Computed values

AuGa5 [P-62m] / PET-OMat-S (machine-learned potential) / formation energy from the elements -0.01 eV per atom
CuHg$_2$GaS$_4$ [I$\bar{4}$2m, #121] / r²SCAN / cell volume per atom 22.1 Å^3/atom